Computed values

Calculations on Mg2Sc2Cu in I4/mmm with DFT-PBEsol yield a formation energy of -0.13 eV per atom.
With DFT-PBEsol, we obtain for Ba6SnGeO2 in Fm-3m a formation energy of -1.38 eV per atom.
Calculations on Rh3Pt in P4/mmm with r2SCAN+rVV10 (remark: doubtful: it includes the strain energy of another functional's geometry) yield a formation energy of -0.02 eV per atom.
With DFT (LDA), we obtain for ReSTe in P-1 (remark: doubtful: it includes the strain energy of another functional's geometry) a formation energy of -0.42 eV per atom.
Calculations on SrHgPb in P63mc with r2SCAN-L (remark: doubtful: it includes the strain energy of another functional's geometry) yield a formation energy of -0.47 eV per atom.
Calculations on CsScS2 in R3m with DFT-r2SCAN yield a formation energy of -1.99 eV per atom.
With DFT-r2SCAN, we obtain for Zr3MoN6 in Cmc21 a formation energy of -1.43 eV per atom.
With PET-MAD-S 1.6 (machine-learned potential), we obtain for Cs2TlSb in Imm2 a formation energy of -0.50 eV per atom.
Calculations on BaCuZn2 in R-3m with WC yield a formation energy of -0.13 eV per atom.
With DFT-PBEsol, we obtain for Y2NiGe2 in C2/m a formation energy of -0.90 eV per atom.
Calculations on IrRh2Al3 in P4/mmm with PET-MAD-S 1.6 (machine-learned potential) yield a formation energy of -1.12 eV per atom.
With DFT-PBEsol, we obtain for MgMn2F6 in R-3 a formation energy of -2.59 eV per atom.
Calculations on MnB4 in Pnnm with DFT-HSE06 yield a formation energy of -0.01 eV per atom.
Calculations on SnTiO3 in P21/m with DFT-HSE06 yield a formation energy of -2.38 eV per atom.
With DFT-r2SCAN, we obtain for Sc4IrCuAuIn in P2/m a formation energy of -0.72 eV per atom.
Calculations on YSc2Te4 in C2/m with DFT-PBEsol yield a formation energy of -1.30 eV per atom.